DFT results

formula, space group, theory, result
PbSi8C, "R3m, No. 160", DFT-HSE06, volume 20 Å3/atom
TiWRuCo3, R3m, mBEEF, net magnetic moment μ 0.8 Bohr magnetons per atom